* isolated Zn atom on substrate-free 1H-MoTe2 single layer with a through-thickness Te divacancy, one Te atom missing from each face at the same lateral site: rev-vdW-DF2 on r²SCAN+rVV10 geometries (remark: not checked against measurements; the path didn't fully converge; may not be converged; a trap on the path costs more to leave; assumes that the spin changes freely; leaving the opening costs more) barrier to pass through the sheet from where it lands 0.66 eV
* low-density amorphous InGaZnO4 (5.53 g/cm³), O atom (neighbours Zn at 1.83 Å (which has 3 O), Ga at 1.84 Å (4 O), In at 2.15 Å (6 O); 3.07 Å from the defect) at an O vacancy (charge +2; the missing O was bonded to 1 Ga and 3 Zn; nearest metals Ga at 2.3 Å, Zn at 2.6 Å, Zn at 3.1 Å, Zn at 3.5 Å and Ga at 3.6 Å), 1 eV broadening, energy scale calibrated to ZnO's measured peak: r²SCAN with a full core hole (remark: such values missed their lab check; a learned potential made the glass) onset of the O K-edge absorption (where the cross-section reaches 0.25 Mb) 531.60 eV, centroid of the O K-edge absorption (over 528 to 548 eV) 538.51 eV, peak energy of the O K-edge absorption (1st of 2 peaks) 534.1 eV, peak energy of the O K-edge absorption (2nd of 2 peaks) 537.7 eV
* α-cristobalite SiO2(101) surface with 4.9 single silanol groups per nm², band of the free N-H stretch of hydrogen-bonded NH2 bonded to Mo (one mode per cell) at the reacting site after the step O-MoOCl3* + NH3 → O-MoOCl2(NH2)* + HCl (earlier: MoOCl4 binds at O-H and loses Cl as HCl), 1.6 nm² cell: r²SCAN+rVV10 (remark: such values missed their lab check in r2SCAN+rVV10; the product may have lower forms) harmonic wavenumber 3539 cm-1, harmonic wavenumber with D in place of H 2599 cm-1
* B-doped coincidence interface between Ru(0001) and Ti(0001), one solute atom per 1.01 nm², matched at 16:13 surface cells, rotated by 13.9°, Ti strained by 2.2% and 2.2%: RPBE (remark: the same calculation in r2SCAN missed its lab check; an idealized interface, with no sites tried inside the Ti; the conductor would break within itself first) Rice-Wang change in the work of separation per solute atom (negative if embrittling) (solute on the Ru fracture surface) 0.39 eV
* cassiterite (SnO2), Zn_{Sn}-Ta_{Sn} pair, charge 0, spin 1/2, about Cs symmetry, nucleus: Ta with 6 O at 1.86 to 2.09 Å, part of the defect, 4.92 Å from the atom with the most spin: r²SCAN on HSE06 geometries (remark: transition-metal guests' couplings missed their lab check; the isotropic part lacks core polarization; in a test radical the isotropic part was over 25% off the all-electron value) axial ¹⁸¹Ta hyperfine coupling b (A∥ = a + 2b) 0.07 MHz
* amorphous In-Ga mixed oxide with a molar In-to-Ga ratio of 1:5, Ga atom (bonded to 5 O at 1.88 to 1.98 Å) (the lower in coupling of 2 such), defect-free, quenched sample 7: LAK on r²SCAN geometries (remark: such values missed their lab check; a learned potential made the glass) quadrupole coupling C_Q of ⁷¹Ga 15.3 MHz
* the reaction RuCl4* → RuCl3* + Cl* on Ru/Si-terminated CsCl-type RuSi(110) precovered with 12.3 H per nm², 0.97 nm² cell: harmonic transition-state theory on optB88-vdW//rev-vdW-DF2 (remark: the same calculation in rev-vdW-DF2 missed its lab check on clean surfaces' barriers; the saddle has no imaginary mode on a rigid slab; the layer rearranges into a higher form than its reference, and a lower one may exist; may be too fast, as any rise to the separated fragments isn't counted) log10 of the reaction probability per collision from the gas (300 °C, if the layer doesn't block it) 0.0
* S-decorated (21-31) twin boundary of hcp-Ru, interstitial, 1.07 solute atoms per nm²: r²SCAN + Landauer transport (remark: this method missed its lab check on pure metals' clean boundaries; may not be converged) specific resistance added to the clean boundary's -0.010 fΩ m², specific resistance 0.758 fΩ m², mean electron reflection probability 53.5 %, Landauer conductance per area 0.7059 ×10¹⁵ S/m²
* Zn4SeS3 (P-43m), Ge on Se's site, an ordered alloy: DFT-r2SCAN (remark: the spin is unsure; this charge state isn't settled) local moment on the Ge atom (charge +1, in its PAW sphere) 0.83 μB, local moment on the Ge atom (charge 0, in its PAW sphere) 0.54 μB, local moment on the Ge atom (charge -1, in its PAW sphere) 0.26 μB
* BN in the cubic F-43m structure with 6.25% of the N atoms replaced by Si (5.3×10²¹ cm⁻³), periodic array of neutral dopants, at the undoped r2SCAN lattice, site symmetry -43m, no spin-orbit coupling: TASK on r²SCAN geometries (remark: not checked against measurements; another form is close in energy, and other methods may prefer it; its carriers are neither clearly free nor bound) shift on doping of the lowest level into which the conduction band edge splits (minority spin) 0.028 eV, spectral weight of the lowest level into which the conduction band edge splits (minority spin) 66 %, shift on doping of the second-lowest level into which the conduction band edge splits (minority spin) 0.090 eV, spectral weight of the second-lowest level into which the conduction band edge splits (minority spin) 29 %
* gas-phase dissociative ionization e⁻ + TiCl3(hmds) → TiCl3⁺ + hmds + 2 e⁻, hmds: bis(trimethylsilyl)amido: ωB97M-V//ωB97X-D3(BJ) (remark: not checked against measurements) thermochemical threshold energy at 0 K 12.74 eV
* Ta(110) (clean surface), C atom (bonded to 3 H and Si; one of 2 alike) of intact adsorbed SiMe2(NMe2)2, coverage 0.81 per nm²: r²SCAN on r²SCAN+rVV10 geometries (remark: at best metastable, as a reacted form is lower) Bader charge of C (ground state) -0.76 e, Bader charge of C (with the core hole, counting its charge) -1.46 e, adsorbate's gain of Bader electrons with the core hole (which overstates the charge transfer) 0.46, range of the initial-state C 1s shifts over the like atoms (highest less lowest) 0.17 eV
* Cu(111) (clean surface), C atom (bonded to 3 H and O; one of 3 alike) of intact adsorbed Si(nPr)(OMe)3, coverage 0.67 per nm²: r²SCAN ΔSCF on r²SCAN+rVV10 geometries (remark: not checked against measurements) core-level C 1s binding-energy shift (relative to C bonded to 3 H and O in gaseous Si(nPr)(OMe)3, a mean over 3 such atoms, after adding the adsorbate-free surface's work function) -0.72 eV, initial-state part of the C 1s shift (relative to C bonded to 3 H and O in gaseous Si(nPr)(OMe)3, a mean over 3 such atoms, after adding the adsorbate-free surface's work function) 1.49 eV, final-state (screening) part of the C 1s shift (relative to C bonded to 3 H and O in gaseous Si(nPr)(OMe)3, a mean over 3 such atoms, after adding the adsorbate-free surface's work function) -2.21 eV
* a shorted capacitor of polar (Pca21) Hf0.5Zr0.5O2 (111) between Ir(111) electrodes, 6 cation planes thick, ordered alloy, fcc Ir strained to fit the film, abrupt single-domain model, polarization counted from cubic fluorite, with 1 O removed for each outermost cation at its top interface, polarized toward the top interface: RPBE on r²SCAN+rVV10 geometries (remark: not checked against measurements) out-of-plane electric field in the film (negative if it opposes the polarization) -3.8 MV/cm
* hydroxylated monoclinic ZrO2(-111) surface (4.5 bridging OH/nm²), surface Zr atom (bonded to 6 O, and to Cl of the adsorbate; 1.6 Å below the adsorbate-free surface's top heavy atom) beside the adsorbed product of the step O-H* + SiH2Cl2 → O-SiH2Cl* + HCl, coverage 0.75 per nm²: HSE06 ΔSCF on r²SCAN+rVV10 geometries (remark: its lab check passed, but had no case like this; the product may have lower forms; less sure for a transition metal in a compound) core-level Zr 3d5/2 binding-energy shift (relative to the substrate's own line) 0.00 eV
* amorphous In-Ga-Zn-O (In:Ga:Zn = 2:3:1), O atom (bonded to 1 In and 3 Ga; to 1 In and 2 Ga without the defect; 2.67 Å from the defect) at an O vacancy with one H 6.0 Å away (charge -1; as H on metal; the missing O was bonded to 1 In and 2 Ga; the metals nearest to the vacant site are In at 2.0 Å, Zn at 2.3 Å, Ga at 2.5 Å, Ga at 3.0 Å and In at 3.1 Å): DFT-r2SCAN (remark: such values missed their lab check; a learned potential made the glass; it may ionize in a larger cell; metals trap two of the electrons, and in HSE06 such forms are almost never as stable as charge +1) quadrupole coupling C_Q of ¹⁷O -2.39 MHz, field-gradient asymmetry η 0.60
* InAlP2 (P-4m2) with S replacing 1.56% of the P atoms, i.e. 3.4×10²⁰ S atoms per cm³, ordered alloy, periodic array of neutral dopants, at the undoped r2SCAN lattice, no spin-orbit coupling: DFT-r2SCAN (remark: the same calculation in HSE06 missed its lab check; the sampled k-points may miss some valleys) optical effective mass (undoped host with as many electrons in jellium) 0.427 m_e, unscreened plasma energy (undoped host with as many electrons in jellium) 1.05 eV
* amorphous Ga-Zn mixed oxide with a molar Ga-to-Zn ratio of 1:2, O atom (neighbours Ga at 1.84 Å (which has 4 O), Ga at 1.92 Å (4 O), Zn at 1.97 Å (4 O), Zn at 2.42 Å (5 O)), defect-free, quenched sample 1, 1 eV broadening, energy scale calibrated to ZnO's measured peak: r²SCAN with half a core hole (remark: not checked against measurements; a learned potential made the glass) peak cross-section of the O K-edge absorption (1st of 2 peaks) 1.43 Mb, peak cross-section of the O K-edge absorption (2nd of 2 peaks) 0.71 Mb
* 3C-SiC (F-43m, No. 216), Au_{C} defect, charge +2, 1 unpaired electron: r²SCAN + T-matrix (remark: not checked against measurements; the defect's scattering is probably a little low; a charged defect's resonance can depend on the cell's size; leaves out scattering by the defect's spin or reorientation; rough, as its electronic state depends on the k-points; its structure depends on the supercell's size) lowest resonant phonon-scattering frequency (sharp or broad, from the scattering phase shifts) 1.5 THz
* homogeneous gas reaction VOCl3 + Si2H6 → V(SiH3O)(SiH3)Cl3 (addition route): ωB97M-V//ωB97X-D3(BJ) (remark: not checked against measurements; a species has a lower, rearranged form) reaction enthalpy at 298 K -47.0 kJ/mol, Gibbs energy of reaction at 100 °C and 1 bar 5.5 kJ/mol, Gibbs energy of reaction at 200 °C and 1 bar 20.8 kJ/mol, Gibbs energy of reaction at 300 °C and 1 bar 36.1 kJ/mol, Gibbs energy of reaction at 400 °C and 1 bar 51.5 kJ/mol
* GaAlSb2 (P-4m2), W on Al's site, an ordered alloy: DFT-HSE06 distance from the W atom to its nearest neighbour, Sb (charge -1) 2.61 Å, displacement of the W atom from the lattice site (charge -1) 0.02 Å
* amorphous Ga-Zn mixed oxide with a molar Ga-to-Zn ratio of 5:1, Ga atom (bonded to 4 O; 3.07 Å from the defect) at an O vacancy with one H 2.2 Å away (charge -1; as H on metal; the missing O was bonded to 2 Ga and 1 Zn; the metals nearest to the vacant site are Ga at 1.4 Å, Ga at 1.6 Å, Zn at 2.4 Å, Ga at 2.7 Å and Zn at 3.1 Å): LAK on r²SCAN geometries (remark: such values missed their lab check; a learned potential made the glass; metals trap two of the electrons; the sign means little, as η is near 1) quadrupole coupling C_Q of ⁷¹Ga -18.2 MHz
* initially bare Ir(100), after adsorbing 6.8 I per nm², removal of one surface atom as IrI3(g), 1.18 nm² cell: RPBE//r²SCAN+rVV10 (remark: not checked against measurements; an upper bound) removal energy (at the easiest site found, with any ligands taken from the surface) 4.25 eV
* diamond cubic Si, F_{i}-Pt_{Si} pair, in its lowest form at each charge: DFT-HSE06 lowest principal value of the elastic dipole (positive if it expands the crystal) (charge 0) -1.4 eV, middle principal value of the elastic dipole (positive if it expands the crystal) (charge 0) 3.6 eV, highest principal value of the elastic dipole (positive if it expands the crystal) (charge 0) 18.5 eV